DFT results

| formula | symmetry | case | theory | remark | result |
|---|---|---|---|---|---|
| monoclinic HfO2 | P21/c | interstitial Hf, net spin 1 μB at charge +1 and 0 μB at charge 0, in a metastable form at charge +1 | HSE06 hybrid DFT | such values missed their lab check | relaxation energy (charge +1, from the geometry of charge 0) 0.77 eV; Huang Rhys factor (charge +1, from the geometry of charge 0) 28; effective phonon energy (charge +1, along the +1/0 configuration coordinate) 20 meV; relaxation energy (charge 0, from the geometry of charge +1) 0.71 eV; Huang Rhys factor (charge 0, from the geometry of charge +1) 24; effective phonon energy (charge 0, along the +1/0 configuration coordinate) 20 meV |
| α-alumina | - | Rh interstitial defect, total magnetic moment 0 μB for q = -1 and 1 μB for q = -2 | r2SCAN meta-GGA | the same atoms are lower as another defect; such values missed their lab check | relaxation energy (charge -1, from the geometry of charge -2) 1.59 eV; Huang Rhys factor (charge -1, from the geometry of charge -2) 40; effective phonon energy (charge -1, along the -1/-2 configuration coordinate) 33 meV; effective phonon energy (charge -2, along the -1/-2 configuration coordinate) 29 meV; emission width at 0 K (hole capture at charge -2) 0.65 eV |